| Formula | Symmetry | Case | Method | Remark | Result |
|---|---|---|---|---|---|
| ZrPtS2Se2 | C2/m | -0.5% biaxial strain in the (100) plane | PBE+D3(BJ) | - | ΔE vs. the undeformed cell 0.467 meV per atom; mean in-plane stress σ_∥ (positive = tensile) -0.604 GPa |
| 19H-carborundum | P3m1 | -1% biaxial strain in the (10-10) plane | DFT (PBE) | - | ΔE vs. the undeformed cell 4.059 meV per atom; mean in-plane stress σ_∥ (positive = tensile) -5.525 GPa |
| rhombohedral elemental bismuth | - | +3% shear strain between [1-100] and [0001] | PET-MAD-S 1.6 (machine-learned potential) | doubtful: it relaxed to a cell whose proportions differ from the given one's by over 8% | ΔE vs. the undeformed cell 0.916 meV per atom; shear stress τ 0.267 GPa |
| PdSeS | Pca21 | +1.6% biaxial strain in the (001) plane, other dimensions held | rev-vdW-DF2 | doubtful | ΔE vs. the undeformed cell 5.912 meV per atom |
| TaNbP2 | Imm2 | -3% biaxial strain in the (010) plane, other dimensions held | DFT (r2SCAN) | - | ΔE vs. the undeformed cell 44.43 meV per atom; mean in-plane stress σ_∥ (positive = tensile) -15.70 GPa |
| zinc-blende GaAs | F-43m | -3% biaxial strain in the (001) plane | MACE-MPA-0 (machine-learned potential) | - | ΔE vs. the undeformed cell 12.27 meV per atom; mean in-plane stress σ_∥ (positive = tensile) -2.829 GPa |
| GeSi5 | C2/m | -1.5% uniaxial strain along [010] | Tersoff (force field) | - | ΔE vs. the undeformed cell 2.064 meV per atom; uniaxial stress σ (positive in tension) -2.116 GPa |
| SrTiNi2Zn | Amm2 | -1% biaxial strain in the (001) plane | PET-OMat-S (machine-learned potential) | - | ΔE vs. the undeformed cell 0.766 meV per atom; mean in-plane stress σ_∥ (positive = tensile) -0.695 GPa |
| B2CoNi | Amm2 | +3% biaxial strain in the (001) plane, other dimensions held | PET-MAD-S 1.6 (machine-learned potential) | - | ΔE vs. the undeformed cell 22.14 meV per atom; mean in-plane stress σ_∥ (positive = tensile) 14.38 GPa |
| Al3Bi4Ga | P-43m | +1% biaxial strain in the (001) plane, other dimensions held | DFT (PBE) | - | ΔE vs. the undeformed cell 1.806 meV per atom; mean in-plane stress σ_∥ (positive = tensile) 0.836 GPa |
| ZrMoS4 | P-6m2 | +3% biaxial strain in the (0001) plane | rev-vdW-DF2 | - | ΔE vs. the undeformed cell 22.86 meV per atom; mean in-plane stress σ_∥ (positive = tensile) 5.995 GPa |
| CoFe3Ni5Pt3 | Pmm2 | -1.5% biaxial strain in the (001) plane | SevenNet-l3i5 (machine-learned potential) | - | ΔE vs. the undeformed cell 4.190 meV per atom; mean in-plane stress σ_∥ (positive = tensile) -3.719 GPa |
| Rb2PtF6 | P-3m1 | +2.25% shear strain between [11-20] and [1-100] | DFT (PBE) | - | ΔE vs. the undeformed cell 0.345 meV per atom; shear stress τ 0.286 GPa |
| CuIInP | I2_12_12_1 | +1.5% shear strain between [010] and [001] | MACE-MPA-0 (machine-learned potential) | - | ΔE vs. the undeformed cell 0.268 meV per atom; shear stress τ 0.205 GPa |
| HgZnSSe | R3m | +2% uniaxial strain along [0001] | CHGNet 0.3.0 (machine-learned potential) | - | ΔE vs. the undeformed cell 0.895 meV per atom; uniaxial stress σ (positive in tension) 0.537 GPa |
| Sr2HfZrO6 | I4/m | -0.8% biaxial strain in the (001) plane | MACE-MPA-0 (machine-learned potential) | - | ΔE vs. the undeformed cell 1.590 meV per atom; mean in-plane stress σ_∥ (positive = tensile) -2.268 GPa |
| Y2HfSiO7 | Cm | +0.5% uniaxial strain along [001] | DFT (LDA) | - | ΔE vs. the undeformed cell 0.078 meV per atom; uniaxial stress σ (positive in tension) 0.470 GPa |
| Co9Ta2Ti | P-3m1 | -1.2% uniaxial strain along [0001] | SevenNet-l3i5 (machine-learned potential) | - | ΔE vs. the undeformed cell 1.348 meV per atom; uniaxial stress σ (positive in tension) -3.040 GPa |
| Ni3Pd | Cmmm | -1.2% biaxial strain in the (100) plane | MEAM (force field) | - | ΔE vs. the undeformed cell 3.749 meV per atom; mean in-plane stress σ_∥ (positive = tensile) -4.162 GPa |
| tetragonal strontium magnesium molybdenum oxide | - | +2.4% uniaxial strain along [100], other dimensions held | PET-OMat-S (machine-learned potential) | - | ΔE vs. the undeformed cell 4.817 meV per atom; uniaxial stress σ (positive in tension) 4.941 GPa |
| Be2ZnCdO4 | Pm | -1.5% uniaxial strain along [100], other dimensions held | DFT (PBEsol) | - | ΔE vs. the undeformed cell 1.868 meV per atom; uniaxial stress σ (positive in tension) -3.557 GPa |
| SnSi2Ge3 | I-4m2 | +3% biaxial strain in the (001) plane, other dimensions held | GFN1-xTB (tight binding) | - | ΔE vs. the undeformed cell 20.39 meV per atom; mean in-plane stress σ_∥ (positive = tensile) 4.070 GPa |
| CoPd | R-3m | -0.75% biaxial strain in the (10-10) plane | MACE-MPA-0 (machine-learned potential) | - | ΔE vs. the undeformed cell 1.541 meV per atom; mean in-plane stress σ_∥ (positive = tensile) -2.476 GPa |
| MnCoNi6 | Pmm2 | +3% uniaxial strain along [001] | MEAM (force field) | - | ΔE vs. the undeformed cell 6.871 meV per atom; uniaxial stress σ (positive in tension) 6.453 GPa |
| Pt3PdSi4 | Pm | +2% uniaxial strain along [100], other dimensions held | SevenNet-0 (machine-learned potential) | - | ΔE vs. the undeformed cell 3.571 meV per atom; uniaxial stress σ (positive in tension) 3.611 GPa |
| InAlN2 | P3m1 | +3% biaxial strain in the (0001) plane | PET-OMat-S (machine-learned potential) | - | ΔE vs. the undeformed cell 20.15 meV per atom; mean in-plane stress σ_∥ (positive = tensile) 7.742 GPa |
| CdMgTe2 | P-4m2 | +1.2% uniaxial strain along [001] | DFT (PBEsol) | - | ΔE vs. the undeformed cell 0.298 meV per atom; uniaxial stress σ (positive in tension) 0.264 GPa |
| hafnium zirconate (HfZrO4) | P-4m2 | +1.6% biaxial strain in the (001) plane | DFT (LDA) | - | ΔE vs. the undeformed cell 10.38 meV per atom; mean in-plane stress σ_∥ (positive = tensile) 9.444 GPa |
| N3Nb2Ta | Cm | +3% biaxial strain in the (001) plane, other dimensions held | PET-OMAD-S (machine-learned potential) | - | ΔE vs. the undeformed cell 39.53 meV per atom; mean in-plane stress σ_∥ (positive = tensile) 18.52 GPa |
| hafnium titanate (HfTiO4) | C2 | +2% biaxial strain in the (001) plane, other dimensions held | PET-OMat-S (machine-learned potential) | - | ΔE vs. the undeformed cell 10.58 meV per atom; mean in-plane stress σ_∥ (positive = tensile) 6.097 GPa |
| Ge3Si | R3m | -0.75% biaxial strain in the (0001) plane | DFT (PBEsol) | - | ΔE vs. the undeformed cell 1.547 meV per atom; mean in-plane stress σ_∥ (positive = tensile) -1.402 GPa |
| AgAsBa | P6_3/mmc | +3% biaxial strain in the (10-10) plane | MACE-MPA-0 (machine-learned potential) | - | ΔE vs. the undeformed cell 12.25 meV per atom; mean in-plane stress σ_∥ (positive = tensile) 2.186 GPa |